r²SCAN+rVV10 with independent particles and HSE06's gap, at long wavelengths run on Ba(N3)Cl (space group P21/m, no. 11), gap: HSE06, wavelength: 589, thickness: 500 finished: independent-particle refractive index in the long-wavelength limit = 1.87, long-wavelength birefringence in the independent-particle approximation = 0.543
r²SCAN run on CaHg2F4 (space group I4/mmm, no. 139) finished: calculated density = 6.55 g/cc, E_hull (compound itself excluded from the hull) = 247 meV atom⁻¹, cohesive energy Ec = 3.28 eV per atom